{"formula": "ReW2VZr2O16", "sg": "P-1", "xc": "r2SCAN+rVV10", "crystallographic density Dx [g cm⁻³]": 6.22, "decomposition energy ΔEd (compound minus competing phases) [meV per atom]": 19, "cohesive energy Ec [eV/atom]": 6.57}
{"formula": "TaZnCu15Y7O32", "sg": "P1", "xc": "r2SCAN+U", "ΔHf [eV/atom]": -1.96}
{"formula": "TaLi7O6 (0001)", "sg": "R3", "xc": "r2SCAN meta-GGA", "surface energy γ [J/m2]": 0.63}
{"formula": "SrZrVGeO", "sg": "P4/nmm", "xc": "r2SCAN meta-GGA", "calculated VBM–CBM gap [eV]": 0.00}
{"formula": "Sn2PdCoTe2", "sg": "Pca21", "xc": "r2SCAN meta-GGA", "ΔHf [eV/atom]": -0.25}
{"formula": "Au4Cu5Si", "sg": "Cmmm", "xc": "r2SCAN meta-GGA", "bulk modulus [GPa]": 158}
{"formula": "rock-salt YS", "sg": "Fm-3m", "xc": "r2SCAN meta-GGA", "ΔHf [eV/atom]": -2.26}
{"formula": "Ni12Co17", "sg": "I-43m", "xc": "r2SCAN meta-GGA", "elongation of the Wulff polyhedron": 1, "flatness of the Wulff polyhedron": 1, "Wulff-averaged surface energy [J/m2]": 2.28, "E_form (5 nm NP) [eV/atom]": 0.268, "sphericity of the equilibrium crystal shape": 0.97, "area fraction of {100} facets in the Wulff shape [%]": 16}
{"formula": "Si31C33", "sg": "P-43m", "xc": "HSE06 hybrid DFT", "calculated VBM–CBM gap [eV]": 2.21}
{"formula": "Hf2O3S", "sg": "P21/c", "xc": "r2SCAN meta-GGA", "ΔHf [eV/atom]": -3.23}
{"formula": "VSiO3", "sg": "C2/c", "case": "neutral vacancy on the vanadium sublattice, V-rich regime", "xc": "r2SCAN+U", "formation enthalpy [eV]": 1.68}
{"formula": "In5Rh4Li", "sg": "P4/m", "xc": "r2SCAN+rVV10", "crystallographic density Dx [g cm⁻³]": 9.83, "decomposition energy ΔEd (compound minus competing phases) [meV per atom]": 30, "cohesive energy Ec [eV/atom]": 4.31, "DOS(EF) [per eV per atom]": 0.34}
{"formula": "HfThO4", "sg": "C2/c", "xc": "HSE06 hybrid DFT", "calculated smallest valence-to-conduction band separation at the same k-point [eV]": 6.53, "calculated Eg (with SOC) [eV]": 6.38}
{"formula": "Al8SrNa7O15N", "sg": "P1", "xc": "HSE06 hybrid DFT", "calculated VBM–CBM gap [eV]": 3.71}
{"formula": "Tc2Ti15Pb2Ca13O48", "sg": "P1", "xc": "r2SCAN meta-GGA", "calculated VBM–CBM gap [eV]": 0.58}
{"formula": "Au2Ta3C2", "sg": "R-3m", "xc": "r2SCAN meta-GGA", "elongation of the Wulff polyhedron": 1, "flatness of the Wulff polyhedron": 1.59, "surface area fraction of the dominant form on the equilibrium crystal shape [%]": 38, "Wulff-averaged surface energy [J/m2]": 1.63, "E_form (5 nm NP) [eV/atom]": -0.303, "sphericity of the equilibrium crystal shape": 0.86}
{"formula": "Na8SiS6O24", "sg": "P-3", "xc": "r2SCAN+rVV10", "calculated VBM–CBM gap [eV]": 6.08}
{"formula": "C15 Cr2Ti (331)", "case": "ISPIN = 1", "xc": "r2SCAN meta-GGA", "surface energy γ [J/m2]": 3.39}
{"formula": "antifluorite K2S", "case": "P replacing S", "xc": "derived from HSE06, and from the study of a defect (r2SCAN+rVV10, against HSE06's band edges)", "distance from the dopant's acceptor transition level to the nearer of the VBM and CBM [eV]": 1.03}
{"formula": "CrIn28Mg3N32", "sg": "P3m1", "xc": "r2SCAN meta-GGA", "ion-clamped dielectric constant": 8.41, "min. optical phonon freq. (Γ point) [1/cm]": 56, "wavenumber of the highest vibrational mode at the Brillouin zone center with TO–LO splitting [1/cm]": 811}
{"formula": "Ta2LaKO7", "sg": "P4122", "xc": "GGA-PBEsol", "elastic shear modulus [GPa]": 94, "Young's modulus E [GPa]": 235}
{"formula": "Mg9Ge2S8", "sg": "R3m", "xc": "HSE06 hybrid DFT", "calculated VBM–CBM gap [eV]": 1.18}
{"formula": "Al24Pt9Y4 (001)", "sg": "P-1", "xc": "the study of adsorption in HSE06 (starting from r2SCAN's structures)", "CO adsorption energy (HSE06) [eV]": -0.63}
{"formula": "NiCuH", "sg": "P4/nmm", "xc": "HSE06 hybrid DFT", "calculated VBM–CBM gap [eV]": 0.00}